DFT results

## tetragonal zircon VBiO₄ (100) surface (I4₁/amd), 3.7 Å film
LDA results
electron affinity: 4.4 eV

## KHgTlTe (F-43m), (110) surface, 5.7 Å film
TASK results
remark: doubtful: the cells may differ in a second way, such as a distortion that only some of them made, so their differences needn't come from the stated change
electron affinity: 1.2 eV

## cubic PdRb₂I₆ (111) surface, 12.8 Å film
PBEsol results
electron affinity: 5.3 eV

## ilmenite-type SnZnO₃ (112̄0) surface, 8.0 Å film
LDA results
electron affinity: 6.0 eV

## rhombohedral SrI₂ (R3̄m), 2D sheet, 2 layers
LDA results
electron affinity: 3.2 eV

## NiF3, (11-20) film, about 10 Å thick, with Cl for the outermost F
HSE03 results
remark: doubtful: this k-mesh is coarse for a metal
electron affinity: 6.7 eV

## CsLiPbSe2 (C2/m), (010) surface, 9.0 Å film
r2SCAN results
electron affinity: 1.4 eV

## orthorhombic Ag₂BaGeS₄ (001) surface (I222), 15.9 Å film
LDA results
electron affinity: 4.4 eV